Task: estimate the rMGGAC result for K₂O₄W [I4̄2m].
Answer: conduction-band effective mass 0.75 m_e

Task: estimate the HSEsol result for GdCuOSe [P4/nmm] (+2.25% uniaxial strain along [100]) (remark: without LO-TO splitting).
Answer: top zone-centre optical mode 509 1/cm

Q: What does DFT (r2SCAN) give for BiCu₂LiS₄ [I4̄2m] (+1.5% biaxial strain in the (001) plane)?
A: The lattice constant a is 5.586 angstrom, the lattice parameter c is 10.83 angstrom, the density is 4.632 g/cm^3, the mean NN distance is 2.346 angstrom, the minimum distance from Li to its nearest neighbors is 2.438 angstrom and the first-shell Li bond distance (max.) is 2.438 angstrom.

Q: What does rVV10 give for Pt₃Se₄Te₂ [P3m1] (+0.8% uniaxial strain along [11-20]) (remark: without LO-TO splitting)?
A: The top zone-centre optical mode is 196 1/cm.